Computed values

compound & theory & remark & result \\
\hline
reaction MoO(Cp)* → Mo(Cp)* + O* on Mo(321) & harmonic transition-state theory on optB88-vdW//rev-vdW-DF2 & the same calculation in rev-vdW-DF2 missed its lab check on barriers & log10 of the forward rate constant in s⁻¹ at 200 °C 7.9; log10 of the forward rate constant in s⁻¹ at 300 °C 8.8; log10 of the forward rate constant in s⁻¹ at 400 °C 9.4; log₁₀(k_−1/s⁻¹), reverse step, per site with θ = 1 for each reacting adsorbate, T = 300 °C 9.4 \\
HCHO* → CH2* + O* on N/Ti-terminated TiN(100) & harmonic transition-state theory on rev-vdW-DF2 & this method missed its lab check on barriers; the barrier may be too low, as DFT didn't follow the whole path & log10 of the forward rate constant in s⁻¹ at 200 °C 2.7; log10 of the forward rate constant in s⁻¹ at 300 °C 4.6; log10 of the forward rate constant in s⁻¹ at 400 °C 5.9; log₁₀(k_−1/s⁻¹), reverse step, per site with θ = 1 for each reacting adsorbate, T = 300 °C 5.9; log10 of the reactive sticking probability at 300 °C -1.8 \\
the reaction cyclo[C(CHCH2)CHCHCHCH]* + O* → cyclo[C(CHCH)CHCHCHCH]* + OH* on Rh(111) & harmonic transition-state theory on RPBE//rev-vdW-DF2 & - & lg(kf/s⁻¹) at 200 °C, site-normalised, unit coverages -2.4; lg(kf/s⁻¹) at 300 °C, site-normalised, unit coverages 0.3; lg(kf/s⁻¹) at 400 °C, site-normalised, unit coverages 2.3; log₁₀(k_−1/s⁻¹), reverse step, per site with θ = 1 for each reacting adsorbate, T = 300 °C 3.2 \\
the reaction SiH2CH3* → SiHCH3* + H* on Si-terminated IrSi(011) (axes b < a < c) & harmonic transition-state theory on RPBE//rev-vdW-DF2 & no saddle was found on the path & log10 of the forward rate constant in s⁻¹ at 200 °C 10.5; log10 of the forward rate constant in s⁻¹ at 300 °C 11.1; log10 of the forward rate constant in s⁻¹ at 400 °C 11.5; log₁₀(k_−1/s⁻¹), reverse step, per site with θ = 1 for each reacting adsorbate, T = 300 °C 9.0 \\
decomposition of SiBrI* into SiBr* and I* over Si/Ti-terminated TiSi2(131) in the C54 phase (lattice constants ordered a < b < c) & harmonic transition-state theory on rev-vdW-DF2 & this method missed its lab check on barriers; a bond is so stretched that an adsorbate may be little more than its pieces; a lower path, on which other bonds change too, may exist; the barrier may be far too high, as the path may not begin at the reactant's lowest pose; the path may not begin at the reactant's pose & log10 of the forward rate constant in s⁻¹ at 200 °C 1.6; log10 of the forward rate constant in s⁻¹ at 300 °C 3.6; log10 of the forward rate constant in s⁻¹ at 400 °C 5.0 \\
dissociation of Al(N(CH3)2)3Cl* into Al(N(CH3)2)2Cl* and N(CH3)2* on Al-terminated Al3Ti(110) & harmonic transition-state theory on optB88-vdW//rev-vdW-DF2 & the same calculation in rev-vdW-DF2 missed its lab check on barriers & log10 of the forward rate constant in s⁻¹ at 200 °C 8.2; log10 of the forward rate constant in s⁻¹ at 300 °C 9.1; log10 of the forward rate constant in s⁻¹ at 400 °C 9.7; log₁₀(k_−1/s⁻¹), reverse step, per site with θ = 1 for each reacting adsorbate, T = 300 °C 1.1 \\
HF(a) → F(a) + H(a) dissociation step on the W(110) facet & harmonic transition-state theory on rev-vdW-DF2 & this method missed its lab check on barriers & log10 of the forward rate constant in s⁻¹ at 200 °C 12.3; log10 of the forward rate constant in s⁻¹ at 300 °C 12.2; log10 of the forward rate constant in s⁻¹ at 400 °C 12.2; log₁₀(k_−1/s⁻¹), reverse step, per site with θ = 1 for each reacting adsorbate, T = 300 °C -1.1; log10 of the reactive sticking probability at 300 °C -0.1 \\
I* + Si2H6* → HI* + SiH3SiH2* on Si-terminated TaSi2(10-12) & harmonic transition-state theory on optB88-vdW//rev-vdW-DF2 & the same calculation in rev-vdW-DF2 missed its lab check on barriers; an adsorbate has partly split; the surface itself rearranges & lg(kf/s⁻¹) at 200 °C, site-normalised, unit coverages 0.7; lg(kf/s⁻¹) at 300 °C, site-normalised, unit coverages 3.0; lg(kf/s⁻¹) at 400 °C, site-normalised, unit coverages 4.6 \\